First-principles data

Compound, System, Theory, Remark, Shortest bond from adsorbate Pt to surface Si [Å], Shortest bond from adsorbate C to surface Si [Å], Shortest bond from adsorbate Cl to surface Si [Å], Longest Pt-C bond length within the adsorbate [Å], Longest C-O bond length within the adsorbate [Å], Longest Pt-Cl bond length within the adsorbate [Å]
PtCl2(CO)2 adsorbed on Si-terminated PtSi(011) (axes b < a < c) precovered with 15.8 Si per nm², 1.58 nm² cell, rev-vdW-DF2, the surface itself rearranges; an adsorbed state may be short-lived; the search may have missed a lower arrangement of the layer, 2.52, 1.92, 2.21, 2.05, 1.20, 2.66